{"compound": "Y2Sc2In2O", "space_group": "I4/mmm", "system": "W substituting for Sc, 10% W", "method": "r²SCAN", "remark": "doubtful: the average over energy may be far from the value at the Fermi level itself, and can even change the other way", "density of electronic states g(E) within roughly 0.4 eV on either side of the Fermi level [states/eV per atom]": 0.468}
{"compound": "marcasite-type RuN2", "system": "(100) surface plane, slab thickness = 6.1 Å", "method": "GGA-PBEsol", "density of electronic states g(E) within roughly 0.2 eV on either side of the Fermi level [states/eV per atom]": 0.874}
{"compound": "Bi2 Pb1 Po4", "space_group": "R-3m", "system": "2D sheet, 1 monolayer", "method": "r2SCAN+rVV10+SOC", "computed bandgap energy [eV]": 0.0}
{"compound": "Ag1 F1", "space_group": "P63/mmc", "system": "neutral F self-interstitial, 36-atom supercell, F-rich conditions", "method": "r²SCAN", "E_form [eV]": -0.7}
{"compound": "Cu2 Mg1 Y2", "space_group": "P4/mbm", "system": "neutral Mg vacancy, 30-atom cell, μ_i = μ_i(pure element)", "method": "r2SCAN+D3(BJ)-ATM", "E_form [eV]": 1.7}
{"compound": "Fe1 Ga1 Rh1 Zr1", "space_group": "F-43m", "system": "(110) surface plane, slab thickness = 8.6 Å", "method": "rMS-RPBEl", "remark": "doubtful: it includes the strain energy of another functional's geometry", "specific surface energy [J m-2]": 1.9}
{"compound": "Cs1 Hg1 Rb1 Te1", "space_group": "P4222", "method": "r2SCAN+D3(BJ)", "remark": "doubtful: it includes the strain energy of another functional's geometry", "formation energy from the elements [eV/atom]": -0.9}
{"compound": "Ga1 Nb1", "space_group": "I41/amd", "system": "(001) surface plane, slab thickness = 4.9 Å", "method": "GGA-PBEsol", "vacuum work function [eV]": 4.0}
{"compound": "Pt2 Si3", "space_group": "P63/mmc", "system": "Re on the Pt site, 6.25% Re-doped", "method": "optB88-vdW", "density of electronic states g(E) within roughly 0.4 eV on either side of the Fermi level [states/eV per atom]": 0.296}
{"compound": "Ga2 S1 Se1", "space_group": "P2/m", "system": "2D sheet, 1 monolayer", "method": "LDA", "cleavage energy E_cl [J m-2]": 0.2}
{"compound": "Pb4 Se3 Sr2 Te3", "space_group": "C2/m", "method": "HSE", "hole effective mass m_h* harmonically averaged over directions [m_e]": 0.226, "formation energy referenced to the Immm phases of SrPb2Te3 and SrPb2Se3 [meV per atom]": 18.31}
{"compound": "Al1 Nb1 O6 Sr2", "space_group": "I4/m", "system": "neutral Al vacancy, 40-atom simulation cell", "method": "GGA-PBEsol", "mean radial shift ⟨Δr⟩ of the defect's first neighbours (negative if inward) [angstrom]": 0.090, "max. displacement of host atoms [angstrom]": 0.152}
{"compound": "Ge2 Hf3", "space_group": "P4/mbm", "system": "Co on the Hf site (6-fold site), 16.7% Co-doped", "method": "optB88-vdW", "density of electronic states g(E) within roughly 0.4 eV on either side of the Fermi level [states/eV per atom]": 0.642}
{"compound": "cubic Na3PSe4", "system": "S on the Se site, substituted fraction x = 1/16", "method": "HSE", "computed largest E_g near the Fermi energy [eV]": 2.241, "computed energy of the lowest unoccupied state relative to the highest occupied state [eV]": 2.241}
{"compound": "B4 Co4 Mg1 Sc1", "space_group": "P4/mmm", "system": "Ag on the Mg site, substituted fraction x = 1/4", "method": "r²SCAN", "lattice parameter along the a axis [angstrom]": 3.460, "lattice parameter c [angstrom]": 8.240, "doped-site bond distance d_avg, averaged over the 16 nearest neighbours [angstrom]": 2.657, "volume change per atom [%]": -0.019}
{"compound": "Au1 I4 K5", "space_group": "I4/mmm", "method": "r²SCAN", "computed bandgap energy [eV]": 3.4}